First-principles data

| crystal | case | functional | remark | result |
|---|---|---|---|---|
| monoclinic HfO2 | point defect Mg(Hf), net spin 0 μB at charge 0 and 1 μB at charge -1 | HISS | one charge is never the lowest (negative U); such values missed their lab check | energy released on relaxing charge state -1 from the equilibrium geometry of charge state 0 to its own 4.60 eV |
| beta-Si3N4 | point defect Fe(i), net spin 4 μB at charge +2 and 3 μB at charge +1 | HSE06 hybrid DFT | such values missed their lab check | energy released on relaxing charge state +2 from the equilibrium geometry of charge state +1 to its own 0.60 eV; SHR in charge state +2, from the geometry of charge state +1 7.0; effective mode energy in charge state +2, one-dimensional +2/+1 configuration coordinate 73 meV; energy released on relaxing charge state +1 from the equilibrium geometry of charge state +2 to its own 0.59 eV; SHR in charge state +1, from the geometry of charge state +2 7.0; effective mode energy in charge state +1, one-dimensional +2/+1 configuration coordinate 71 meV |